DFT results

Formula  Space group  Theory  Result
GaIn2Pd4Sr  No. 166  r²SCAN  ε′(633 nm) -7.0; absorptive part ε_2 of the complex permittivity for 633 nm light 9.8
PdIrLa2C  No. 123  r²SCAN  ε_2 at 0.5 eV excluding the intraband (Drude) term 8.3; ε_2 at 0.75 eV excluding the intraband (Drude) term 6.1; ε_2 at 1 eV excluding the intraband (Drude) term 15; ε_2 at 1.25 eV excluding the intraband (Drude) term 18; ε_2 at 1.5 eV excluding the intraband (Drude) term 21; ε_2 at 2 eV excluding the intraband (Drude) term 17
Mg3Ni2Ge  Fd-3m  r²SCAN  d_NN(Ni–Ge) 2.45 Å; d_NN(Mg–Ni) 2.72 Å
Al2IrSr  No. 63  r²SCAN  d_NN(Ir–Al) 2.53 Å; d_NN(Sr–Ir) 3.09 Å